First-principles data

r²SCAN with HSE06 band edges gives F on O's site in YOF (Pnma) (remark: further charges may be stable) a (0/+1) CTL above the VBM of 5.45 eV, a (0/+1) CTL below the CBM of 1.21 eV, a (-1/0) CTL above the VBM of 5.61 eV and a (-1/0) CTL below the CBM of 1.05 eV.
DFT (r2SCAN) gives Ru3SrO12(10-11) (R3c) (terminated by O (out of RuO) over Ru, O, O, O, O (out of RuO), half a plane of O and RuO) a work function Φ of 6.23 eV.
r²SCAN+U gives olivine FePO4(110) (Pnma) (terminated by O over O, P, half a plane of O, Fe, half a plane of O, O, O and P) a surface energy of 1.01 J m-2.
DFT (r2SCAN) predicts that a neutral Ag monovacancy in Ag3AsS4 (Pmn21) (Wyckoff position 4b (0.23, 0.31, 0.46), in the Ag-rich limit) has an E_f of 0.82 eV.